[vdW-DF-cx] rhombohedral strontium subnitride in R-3m: net magnetic moment μ = 0.0 μB/atom
[DFT (r2SCAN)] Na4HgIn3 in P-4m2: formation energy per atom = -0.3 eV atom⁻¹